- YLuV2Se8 in I-4: r²SCAN-L (remark: doubtful: the cell and its end members may not have kept one structure) mixing energy relative to YVSe4 and LuVSe4 in the I41/a structure 0.320 meV per atom